We ran r2SCAN+U on Sr$_{3}$Cr$_{2}$TiO$_{9}$ (C2, #5) and found that its root mean square displacement (RMSD) of Sr along the crystallographic a axis at 298 K is 0.076 Å, its √⟨u_b²⟩ of Sr at 298 K is 0.075 Å, its u$_{rms}$,∥c(Sr, 298 K) is 0.076 Å, its root mean square displacement (RMSD) of Cr along the crystallographic a axis at 298 K is 0.056 Å, its √⟨u_b²⟩ of Cr at 298 K is 0.053 Å and its u$_{rms}$,∥c(Cr, 298 K) is 0.054 Å. We ran DFT-r2SCAN on Sr2LaBiO6 (P21/c) and found that its root mean square displacement (RMSD) of Bi along the crystallographic a axis at 298 K is 0.061 Å, its √⟨u_b²⟩ of Bi at 298 K is 0.059 Å, its u$_{rms}$,∥c(Bi, 298 K) is 0.061 Å, its root mean square displacement (RMSD) of O along the crystallographic a axis at 298 K is 0.102 Å, its √⟨u_b²⟩ of O at 298 K is 0.102 Å and its u$_{rms}$,∥c(O, 298 K) is 0.107 Å. When olivine-type Mn2SiS4 (Pnma) is calculated with DFT-r2SCAN, the root mean square displacement (RMSD) of S along the crystallographic a axis at 298 K is 0.096 Å, the √⟨u_b²⟩ of S at 298 K is 0.097 Å and the u$_{rms}$,∥c(S, 298 K) is 0.088 Å. When CrZrTaO$_{6}$ (P4$_{2}$nm, #102) is calculated with r2SCAN+U, the u$_{rms}$,∥c(O, 298 K) is 0.067 Å and the root mean square atomic displacement (O, ⊥ c, 298 K) is 0.076 Å. When AgCrP$_{2}$S$_{6}$ (P2/c, #13) is calculated with r2SCAN+rVV10, the root mean square displacement (RMSD) of Ag along the crystallographic a axis at 298 K is 0.218 Å, the √⟨u_b²⟩ of Ag at 298 K is 0.144 Å, the u$_{rms}$,∥c(Ag, 298 K) is 0.208 Å, the root mean square displacement (RMSD) of Cr along the crystallographic a axis at 298 K is 0.107 Å, the √⟨u_b²⟩ of Cr at 298 K is 0.086 Å and the u$_{rms}$,∥c(Cr, 298 K) is 0.085 Å. When Cu$_{3}$TaTeSe$_{2}$S (Cm, #8) is calculated with DFT-r2SCAN, the root mean square displacement (RMSD) of Te along the crystallographic a axis at 298 K is 0.097 Å, the √⟨u_b²⟩ of Te at 298 K is 0.105 Å, the u$_{rms}$,∥c(Te, 298 K) is 0.100 Å, the root mean square displacement (RMSD) of Se along the crystallographic a axis at 298 K is 0.106 Å, the √⟨u_b²⟩ of Se at 298 K is 0.095 Å and the u$_{rms}$,∥c(Se, 298 K) is 0.099 Å. We ran r2SCAN+U on SrCo(SeO$_{4}$)$_{2}$ (R$\bar{3}$, #148) and found that its u$_{rms}$,∥c(Sr, 298 K) is 0.134 Å, its root mean square atomic displacement (Sr, ⊥ c, 298 K) is 0.121 Å, its u$_{rms}$,∥c(Co, 298 K) is 0.098 Å, its root mean square atomic displacement (Co, ⊥ c, 298 K) is 0.080 Å, its u$_{rms}$,∥c(Se, 298 K) is 0.089 Å and its root mean square atomic displacement (Se, ⊥ c, 298 K) is 0.078 Å. We ran r2SCAN+rVV10 on Tl$_{5}$Hg$_{2}$I$_{4}$Br$_{5}$ (I4/mcm, #140) and found that its u$_{rms}$,∥c(Br, 298 K) is 0.161 Å and its root mean square atomic displacement (Br, ⊥ c, 298 K) is 0.165 Å.